Calculated properties

compound, symmetry, functional, result
Pt7Al2Sn, I4/mmm, r²SCAN, Im ε_inter at ħω = 0.5 eV 41; Im ε_inter at ħω = 0.75 eV 75; Im ε_inter at ħω = 1 eV 49; Im ε_inter at ħω = 1.25 eV 44; Im ε_inter at ħω = 1.5 eV 45; Im ε_inter at ħω = 2 eV 24
Sr5ZnIn4, P4/mmm, r²SCAN, Im ε_inter at ħω = 3 eV 5.4; Im ε_inter at ħω = 5 eV 4.3
HfMoN2, Pnma, r²SCAN, Im ε_inter at ħω = 0.5 eV 31; Im ε_inter at ħω = 0.75 eV 21; Im ε_inter at ħω = 1 eV 14; Im ε_inter at ħω = 1.25 eV 13; Im ε_inter at ħω = 1.5 eV 13; Im ε_inter at ħω = 2 eV 12
La4Pd, I4/m, r²SCAN, Im ε_inter at ħω = 0.5 eV 76; Im ε_inter at ħω = 0.75 eV 53; Im ε_inter at ħω = 1 eV 41; Im ε_inter at ħω = 1.25 eV 36; Im ε_inter at ħω = 1.5 eV 33; Im ε_inter at ħω = 2 eV 21